MoAsO₅ [C2/c], P = 4 GPa; HSE06; total magnetic moment per atom 0.14 Bohr magnetons per atom